{"formula": "Mg-V co-doped wurtzite AlN with 16.7% Mg and 8.33% V on the cation sites", "case": "stress-free, one quasi-random Al36Mg8V4N48 cell, uniform polarization reversal through the layered hexagonal structure", "xc": "LDA", "remark": "the same calculation in r2SCAN+rVV10 missed its lab check; real films switch at far lower fields", "E_c,int from the path's maximum slope, forward direction [MV/cm]": 19.1, "ideal coercive field from the steepest point of the switching energy profile, backward [MV/cm]": 18.1}
{"formula": "ZrO2 in the polar orthorhombic Pca2_1 phase", "case": "stress-free, uniform polarization reversal with oxygen crossing the cation planes, through Pbcm", "xc": "r2SCAN+rVV10", "remark": "this method missed its lab check; real films switch at far lower fields", "E_c,int from the path's maximum slope, forward direction [MV/cm]": 13.6, "ideal coercive field from the steepest point of the switching energy profile, backward [MV/cm]": 13.6}
{"formula": "polar orthorhombic (Pca21) ZrO2 with V on 12.5% of the cation sites and compensating vacancies on 3.12% of the cation sites", "case": "stress-free, one quasi-random Zr27V4O64 cell, uniform polarization reversal with oxygen crossing the cation planes, through Pbcm", "xc": "PBEsol", "remark": "the same calculation in r2SCAN+rVV10 missed its lab check; real films switch at far lower fields", "E_c,int from the path's maximum slope, forward direction [MV/cm]": 18.9, "ideal coercive field from the steepest point of the switching energy profile, backward [MV/cm]": 27.0}
{"formula": "polar orthorhombic (Pca21) Hf0.5Zr0.5O2 with Sc on 6.25% of the cation sites and compensating vacancies on 1.56% of the O sites", "case": "(001) film at -3% biaxial strain, one quasi-random Hf15Zr15Sc2O63 cell, uniform polarization reversal through the tetragonal structure", "xc": "PBEsol", "remark": "the same calculation in r2SCAN+rVV10 missed its lab check; real films switch at far lower fields", "E_c,int from the path's maximum slope, forward direction [MV/cm]": 10.9, "ideal coercive field from the steepest point of the switching energy profile, backward [MV/cm]": 10.6}
{"formula": "polar orthorhombic (Pca21) Hf0.5Zr0.5O2 with Sn on 6.25% of the cation sites", "case": "stress-free, one quasi-random Hf15Zr15Sn2O64 cell, uniform polarization reversal with oxygen crossing the cation planes, through Pbcm", "xc": "r2SCAN+rVV10", "remark": "this method missed its lab check; real films switch at far lower fields", "E_c,int from the path's maximum slope, forward direction [MV/cm]": 15.1, "ideal coercive field from the steepest point of the switching energy profile, backward [MV/cm]": 15.1}
{"formula": "wurtzite-type AlN with scandium substituted on 41.7% of the cation sites", "case": "(0001) film at +1% biaxial strain, one quasi-random Al28Sc20N48 cell, uniform polarization reversal through the layered hexagonal structure", "xc": "r2SCAN", "remark": "the same calculation in r2SCAN+rVV10 missed its lab check; real films switch at far lower fields", "E_c,int from the path's maximum slope, forward direction [MV/cm]": 14.6, "ideal coercive field from the steepest point of the switching energy profile, backward [MV/cm]": 14.8}
{"formula": "polar orthorhombic (Pca21) HfO2", "case": "(011) film at 0% biaxial strain, uniform polarization reversal through the tetragonal structure", "xc": "r2SCAN", "remark": "the same calculation in r2SCAN+rVV10 missed its lab check; real films switch at far lower fields", "E_c,int from the path's maximum slope, forward direction [MV/cm]": 18.7, "ideal coercive field from the steepest point of the switching energy profile, backward [MV/cm]": 18.7}
{"formula": "polar orthorhombic ZrO2 (space group 29) with cation-site Mg at 3.12% and compensating O vacancies on 1.56% of the O sublattice", "case": "(111) film at +3% biaxial strain, one quasi-random Zr31MgO63 cell, uniform polarization reversal with oxygen crossing the cation planes, through Pbcm", "xc": "r2SCAN", "remark": "the same calculation in r2SCAN+rVV10 missed its lab check; the polar phase is strongly distorted; real films switch at far lower fields", "E_c,int from the path's maximum slope, forward direction [MV/cm]": 15.2, "ideal coercive field from the steepest point of the switching energy profile, backward [MV/cm]": 15.3}
{"formula": "polar orthorhombic HfO2 (space group 29) with cation-site Er at 6.25% and compensating O vacancies on 1.56% of the O sublattice", "case": "stress-free, one quasi-random Hf30Er2O63 cell, uniform polarization reversal with oxygen crossing the cation planes, through Pbcm", "xc": "r2SCAN", "remark": "the same calculation in r2SCAN+rVV10 missed its lab check; real films switch at far lower fields", "E_c,int from the path's maximum slope, forward direction [MV/cm]": 19.4, "ideal coercive field from the steepest point of the switching energy profile, backward [MV/cm]": 19.1}
{"formula": "polar orthorhombic (Pca21) ZrO2 with Sr on 3.12% of the cation sites and compensating vacancies on 1.56% of the O sites", "case": "stress-free, one quasi-random Zr31SrO63 cell, uniform polarization reversal with the polar and spacer layers swapping roles", "xc": "PBEsol", "remark": "the same calculation in r2SCAN+rVV10 missed its lab check; real films switch at far lower fields", "E_c,int from the path's maximum slope, forward direction [MV/cm]": 8.6, "ideal coercive field from the steepest point of the switching energy profile, backward [MV/cm]": 7.1}
{"formula": "polar o-ZrO2 co-doped on the cation sublattice with La (6.25%) and Ta (6.25%)", "case": "stress-free, one quasi-random Zr28La2Ta2O64 cell, uniform polarization reversal with oxygen crossing the cation planes, through Pbcm", "xc": "r2SCAN", "remark": "the same calculation in r2SCAN+rVV10 missed its lab check; real films switch at far lower fields", "E_c,int from the path's maximum slope, forward direction [MV/cm]": 14.4, "ideal coercive field from the steepest point of the switching energy profile, backward [MV/cm]": 14.1}
{"formula": "polar Pca2₁ HfO2 with cation-site Nb and anion-site N fractions of 3.12% and 1.56% respectively", "case": "stress-free, one quasi-random Hf31NbO63N cell, uniform polarization reversal with oxygen crossing the cation planes, through Pbcm", "xc": "r2SCAN+rVV10", "remark": "this method missed its lab check; real films switch at far lower fields", "E_c,int from the path's maximum slope, forward direction [MV/cm]": 19.4, "ideal coercive field from the steepest point of the switching energy profile, backward [MV/cm]": 18.9}
{"formula": "wurtzite GaN with Sc on 50% of the cation sites", "case": "(0001) film at -3% biaxial strain, one quasi-random Ga24Sc24N48 cell, uniform polarization reversal through the layered hexagonal structure", "xc": "r2SCAN", "remark": "the same calculation in r2SCAN+rVV10 missed its lab check; real films switch at far lower fields", "E_c,int from the path's maximum slope, forward direction [MV/cm]": 27.7, "ideal coercive field from the steepest point of the switching energy profile, backward [MV/cm]": 27.1}
{"formula": "polar Pca2₁ HfO2 with cation-site Gd and anion-site F fractions of 3.12% and 1.56% respectively", "case": "stress-free, one quasi-random Hf31GdO63F cell, uniform polarization reversal through the tetragonal structure", "xc": "PBEsol", "remark": "the same calculation in r2SCAN+rVV10 missed its lab check; real films switch at far lower fields", "E_c,int from the path's maximum slope, forward direction [MV/cm]": 18.0, "ideal coercive field from the steepest point of the switching energy profile, backward [MV/cm]": 17.2}
{"formula": "wurtzite AlN with Zn on 6.25% of the cation sites and compensating vacancies on 2.08% of the N sites", "case": "stress-free, one quasi-random Al45Zn3N47 cell, uniform polarization reversal through the layered hexagonal structure", "xc": "PBEsol", "remark": "the same calculation in r2SCAN+rVV10 missed its lab check; real films switch at far lower fields", "E_c,int from the path's maximum slope, forward direction [MV/cm]": 25.0, "ideal coercive field from the steepest point of the switching energy profile, backward [MV/cm]": 24.8}
{"formula": "wurtzite AlN with Lu on 8.33% of the cation sites", "case": "(0001) film at 0% biaxial strain, one quasi-random Al44Lu4N48 cell, uniform polarization reversal through the layered hexagonal structure", "xc": "r2SCAN", "remark": "the same calculation in r2SCAN+rVV10 missed its lab check; real films switch at far lower fields", "E_c,int from the path's maximum slope, forward direction [MV/cm]": 35.6, "ideal coercive field from the steepest point of the switching energy profile, backward [MV/cm]": 35.6}
{"formula": "polar orthorhombic (Pca21) ZrO2 with Y on 6.25% of the cation sites and Nb on 6.25% of the cation sites", "case": "(001) film at -2% biaxial strain, one quasi-random Zr28Y2Nb2O64 cell, uniform polarization reversal with oxygen crossing the cation planes, through Pbcm", "xc": "r2SCAN", "remark": "the same calculation in r2SCAN+rVV10 missed its lab check; real films switch at far lower fields", "E_c,int from the path's maximum slope, forward direction [MV/cm]": 14.4, "ideal coercive field from the steepest point of the switching energy profile, backward [MV/cm]": 14.1}
{"formula": "Ca-Ti co-doped wurtzite AlN with 12.5% Ca and 12.5% Ti on the cation sites", "case": "stress-free, one quasi-random Al36Ca6Ti6N48 cell, uniform polarization reversal through the layered hexagonal structure", "xc": "r2SCAN", "remark": "the same calculation in r2SCAN+rVV10 missed its lab check; real films switch at far lower fields", "E_c,int from the path's maximum slope, forward direction [MV/cm]": 23.9, "ideal coercive field from the steepest point of the switching energy profile, backward [MV/cm]": 21.5}
{"formula": "Ce-doped o-ZrO2 (Pca2₁) at 12.5% of the cation sites, with the dopants layered in successive adjacent cation planes perpendicular to b", "case": "stress-free, Zr28Ce4O64 cell, uniform polarization reversal with the polar and spacer layers swapping roles", "xc": "r2SCAN+rVV10", "remark": "this method missed its lab check; real films switch at far lower fields", "E_c,int from the path's maximum slope, forward direction [MV/cm]": 6.1, "ideal coercive field from the steepest point of the switching energy profile, backward [MV/cm]": 6.2}
{"formula": "Mg-Hf co-doped wurtzite GaN with 4.17% Mg and 4.17% Hf on the cation sites", "case": "stress-free, one quasi-random Ga44Mg2Hf2N48 cell, uniform polarization reversal through the layered hexagonal structure", "xc": "r2SCAN+rVV10", "remark": "this method missed its lab check; real films switch at far lower fields", "E_c,int from the path's maximum slope, forward direction [MV/cm]": 36.5, "ideal coercive field from the steepest point of the switching energy profile, backward [MV/cm]": 35.4}
{"formula": "wurtzite-type Al0.67Sc0.33N with gallium substituted on 16.7% of the cation sites", "case": "(0001) film at -1% biaxial strain, one quasi-random Al24Sc16Ga8N48 cell, uniform polarization reversal through the layered hexagonal structure", "xc": "PBEsol", "remark": "the same calculation in r2SCAN+rVV10 missed its lab check; real films switch at far lower fields", "E_c,int from the path's maximum slope, forward direction [MV/cm]": 24.8, "ideal coercive field from the steepest point of the switching energy profile, backward [MV/cm]": 24.8}
{"formula": "polar Pca2₁ Hf0.5Zr0.5O2 with cation-site La and anion-site F fractions of 12.5% and 6.25% respectively", "case": "stress-free, one quasi-random Hf14Zr14La4O60F4 cell, uniform polarization reversal through the tetragonal structure", "xc": "PBEsol", "remark": "the same calculation in r2SCAN+rVV10 missed its lab check; the tetragonal structure is distorted; real films switch at far lower fields", "E_c,int from the path's maximum slope, forward direction [MV/cm]": 10.9, "ideal coercive field from the steepest point of the switching energy profile, backward [MV/cm]": 6.0}
{"formula": "polar orthorhombic (Pca21) Hf0.5Zr0.5O2 with Si on 6.25% of the cation sites", "case": "(111) film at -2% biaxial strain, one quasi-random Hf15Zr15Si2O64 cell, uniform polarization reversal through the tetragonal structure", "xc": "r2SCAN", "remark": "the same calculation in r2SCAN+rVV10 missed its lab check; the tetragonal structure is distorted; real films switch at far lower fields", "E_c,int from the path's maximum slope, forward direction [MV/cm]": 16.7, "ideal coercive field from the steepest point of the switching energy profile, backward [MV/cm]": 10.9}
{"formula": "polar orthorhombic HfO2 (space group 29) with cation-site Mg at 3.12% and compensating O vacancies on 1.56% of the O sublattice", "case": "(001) film at +1% biaxial strain, one quasi-random Hf31MgO63 cell, uniform polarization reversal with the polar and spacer layers swapping roles", "xc": "r2SCAN+rVV10", "remark": "this method missed its lab check; real films switch at far lower fields", "E_c,int from the path's maximum slope, forward direction [MV/cm]": 25.6, "ideal coercive field from the steepest point of the switching energy profile, backward [MV/cm]": 28.4}